Calculated properties

compound & space group & theory & result \\
\hline
Ca₄NSn₂ & No. 141 & DFT (r2SCAN) & electrons per atom (filled shells, Sn 5s) 1.7; band centre from the Fermi level (filled shells, Sn 5s) -7.41 eV; electrons per atom (filled shells, Sn 5p) 3.7; band centre from the Fermi level (filled shells, Sn 5p) -2.12 eV; electrons per atom (filled shells, N 2p) 4.9; band centre from the Fermi level (filled shells, N 2p) -2.46 eV \\
Al₄GaMo & No. 182 & DFT (r2SCAN) & electrons per atom (filled shells, Al 3p) 2.0; band centre from the Fermi level (filled shells, Al 3p) -4.49 eV \\